Simulation summary

GdSr2O4 (#55), neutral Gd vacancy defect, Gd-rich chemical potentials / r²SCAN / formation energy E_f: 12.37 eV
Hg2SnSiP4 (I-4), (101) surface, ending in half a plane of P over Hg, P and Sn / r²SCAN / WF: 4.29 eV
MgZnSe2 (P-4m2), (100) surface, ending in MgSe over ZnSe, from the bulk band edges / r2SCAN+rVV10 / ionization potential (IP): 6.01 eV
TaIr3Ba4O12(10-11) surface (#166), BaO termination above 2 O and Ta and, on the other side, BaO termination above 2 O / r²SCAN / avg. surface energy γs: 1.47 J/m² / tensile surface stress averaged over both faces and all in-plane directions: -0.3 N/m
Al11O15N (#1), O vacancy defect, Wyckoff position 1a (0.5, 1.0, 0.25) / r2SCAN with HSE06 band edges (remark: further charges may be stable) / (2+/+) thermodynamic transition level above the valence band edge: 2.49 eV / (2+/+) thermodynamic transition level below the conduction band edge: 3.47 eV / (+/0) thermodynamic transition level above the valence band edge: 3.06 eV / (+/0) thermodynamic transition level below the conduction band edge: 2.89 eV
BeNa2B2O5 (#15), Be-on-B antisite / r2SCAN with HSE06 band edges (remark: further charges may be stable) / (0/−) thermodynamic transition level above the valence band edge: 2.87 eV / (0/−) thermodynamic transition level below the conduction band edge: 3.89 eV
IrNiMg(011) surface (#74), Ni2Ir termination above Mg / r²SCAN / WF: 5.17 eV
AgMg2AlTe4 (I-42m), Te vacancy / r2SCAN+rVV10 with HSE06 band edges / PL band width W(300 K) for hole capture by the -1 state: 0.33 eV
ZnBaF4 (#36), F-site O, under growth conditions most conducive to the defect, on the 4a site at (0, 0.47, 0.36) / r2SCAN with HSE06 band edges / midgap formation energy: 1.15 eV
Ga4Ca(001) surface (#12), Ca termination above Ga / r²SCAN / WF: 2.60 eV
AuOF (#148), Au-site Tm / HSE06 (remark: 4f levels left out) / (+/0) thermodynamic transition level above the valence band edge: 0.59 eV / (+/0) thermodynamic transition level below the conduction band edge: 2.64 eV
m-HfO2, C-vacancy pair (C(O)–Vac(O)) / HSE06 (remark: C_O–v_O(+6) may not be converged) / metastable (7+/6+) thermodynamic transition level above the valence band edge: 0.45 eV / metastable (7+/6+) thermodynamic transition level below the conduction band edge: 5.24 eV / metastable (6+/5+) thermodynamic transition level above the valence band edge: 2.50 eV / metastable (6+/5+) thermodynamic transition level below the conduction band edge: 3.19 eV
SnZnAg2S4 (#82), Ag vacancy defect, growth environment most conducive to this defect, lattice site 2c (0, 0.5, 0.25) / r2SCAN with HSE06 band edges / charge-state +1 formation energy (EF at the VB maximum): 1.30 eV / charge-state 0 formation energy (EF at the VB maximum): 1.26 eV / charge-state -1 formation energy (EF at the VB maximum): 1.34 eV
AuNi4Tb(110) surface (#216), a half layer of Ni termination above TbNi2Au / r²SCAN / shift of the outer Ni atoms toward the vacuum, relative to the slab midplane: -0.21 angstrom
Ga2Ir4FeMg(001) surface (#123), MgGa termination above 2 Ir / r²SCAN / WF: 2.87 eV
Ca6GeO8 (Fm-3m), (100) surface, ending in O over Ca4O2, from the bulk band edges / r²SCAN / electron affinity (EA): 1.30 eV
ZnAg2SiTe4 (#82), Te-site F, in the growth limit that most favours this defect / r2SCAN+rVV10 with HSE06 band edges / charge-state +1 formation energy (EF at the VB maximum): 1.28 eV / charge-state -1 formation energy (EF at the VB maximum): 3.32 eV
Sn5Zn2Hg3Cu10S20(001) surface (#5), a half layer of Hg termination above S, Cu, S, Sn and S, from the bulk band edges / HSE06 / electron affinity (EA): 4.64 eV
wurtzite AlN (P63mc), B on Al's site next to Si on Al's site / r²SCAN / binding energy Eb for B(Al)^• + Si(Al)^• → (B(Al)-Si(Al))^•• (isolated defects minus complex): -0.32 eV / binding energy Eb for B(Al)^× + Si(Al)^• → (B(Al)-Si(Al))^• (isolated defects minus complex): 0.05 eV / binding energy Eb for B(Al)^× + Si(Al)′ → (B(Al)-Si(Al))′ (isolated defects minus complex): 1.00 eV
CdSe6Br2 (#12) / r2SCAN+rVV10 / shortest Se–Se bond length: 2.36 angstrom / NN Cd–Br separation: 2.80 angstrom / NN Cd–Se separation: 2.80 angstrom
half-Heusler BiNiZr(110) surface, BiNiZr termination above BiNiZr / r²SCAN / surface energy: 0.87 J/m²
Mg4Pt3Au (P4/mmm), (101) surface, ending in half a plane of Pt over Mg and Pt / r²SCAN / surface energy: 1.63 J/m²
Zr5Pt2.25Ir0.75 (#193), random solid solution / r²SCAN / ΔHf: -0.89 eV atom⁻¹
4H-SiC, As-Cl pair (As(Si)–Cl(C)) / HSE06 / binding energy Eb for Fermi level in the middle of the gap (isolated defects minus complex): 0.01 eV / binding energy Eb for Fermi level at the conduction band minimum (isolated defects minus complex): 1.42 eV / binding energy Eb for neutral pair from neutral constituents (isolated defects minus complex): 1.72 eV